Computed values

Calculations on RuAl (CsCl-type) Σ9[1-10](221) STGB with Co on Ru sites (with 3.75 solute atoms per square nanometre) with PBEsol + Landauer transport (remark: the same calculation in r2SCAN missed its lab check on pure metals' clean boundaries; the functionals differ widely on the added resistance; what a magnetic solute adds depends strongly on the functional; the functionals differ on the solute's moment; may not be converged) yield an additional specific resistance due to the solute of 0.147 fΩ m², a RA of 0.966 fΩ m², an average reflection probability R of 57.1 % and a Landauer G/A of 0.5912 ×10¹⁵ S/m².